Simulation summary

PET-OMat-S (machine-learned potential) predicts that Ta3V3Si2 [R32] has a Hill shear modulus of 83.12 GPa, an E_VRH of 215.8 GPa, a highest Γ-point phonon frequency of the simulation cell of 298.5 1/cm, an energy of mixing ΔE_mix (reference states: V3Si and Ta3Si, both in space group Pm-3n) of 39.72 meV per atom, a polycrystalline Poisson's ratio ν (Hill average) of 0.298 and an isotropic aggregate VP of 5.264 km/s.
PET-MAD-S 1.6 (machine-learned potential) gives Sc4CSe3 [Cmmm] a Hill shear modulus of 61.23 GPa, an E_VRH of 149.4 GPa, a polycrystalline Poisson's ratio ν (Hill average) of 0.220, an isotropic aggregate VP of 5.960 km/s, a vt (polycrystal) of 3.572 km/s and a θD^el of 444.5 K.
PET-OMat-S (machine-learned potential) gives intermetallic HfZr3Ti4Pd4 [I4mm] a Hill shear modulus of 46.44 GPa, an E_VRH of 124.1 GPa, a highest Γ-point phonon frequency of the simulation cell of 260.4 1/cm, an energy of mixing ΔE_mix (reference states: ZrTiPd and HfTiPd, both in space group P4/mmm) of 0.535 meV per atom, a polycrystalline Poisson's ratio ν (Hill average) of 0.336 and an isotropic aggregate VP of 4.795 km/s.
PET-OMAD-S (machine-learned potential) gives Ga2AlInAs2Sb2 [C2/m] a Hill shear modulus of 22.54 GPa, an E_VRH of 58.38 GPa, a highest Γ-point phonon frequency of the simulation cell of 332.9 1/cm, an energy of mixing ΔE_mix (reference states: GaAlAsSb and GaInAsSb, both in space group P2/m) of -1.854 meV per atom, a polycrystalline Poisson's ratio ν (Hill average) of 0.295 and a hardness (Vickers, empirical estimate) of 3.403 GPa.
BEEF-vdW predicts that YAgSn2S4 [P2/m] has a Hill shear modulus of 24.23 GPa, an E_VRH of 63.70 GPa, a polycrystalline Poisson's ratio ν (Hill average) of 0.314, an isotropic aggregate VP of 4.291 km/s, a vt (polycrystal) of 2.232 km/s and a θD^el of 257.8 K.
PET-OMAD-S (machine-learned potential) predicts that WMo3C4 [Pmn21] has a Hill shear modulus of 221.5 GPa, an E_VRH of 544.5 GPa, a polycrystalline Poisson's ratio ν (Hill average) of 0.229, an isotropic aggregate VP of 7.722 km/s, a vt (polycrystal) of 4.577 km/s and a θD^el of 695.8 K.
rigid-ion Morse (force field) gives BaCaZn4O6 [C2/m] a Hill shear modulus of 55.18 GPa, an E_VRH of 144.1 GPa, a highest Γ-point phonon frequency of the simulation cell of 697.1 1/cm, a polycrystalline Poisson's ratio ν (Hill average) of 0.305, an isotropic aggregate VP of 5.691 km/s and a vt (polycrystal) of 3.012 km/s.
PET-OMat-S (machine-learned potential) gives Rb7KH2Cl2Br4 [Cm] a Hill shear modulus of 6.06 GPa, an E_VRH of 15.58 GPa, a highest Γ-point phonon frequency of the simulation cell of 454.9 1/cm, an energy of mixing ΔE_mix (reference states: K4HClBr2 and Rb4HClBr2, both in space group P2/m) of 2.463 meV per atom, a polycrystalline Poisson's ratio ν (Hill average) of 0.285 and an isotropic aggregate VP of 2.672 km/s.